Calculated properties

Y5C3P [C2/m] by r2SCAN (remark: the magnetic order is undecided) → max. atomic moment 0.11 μB, net magnetization 0.06 T, abs(P(EF)) 12 %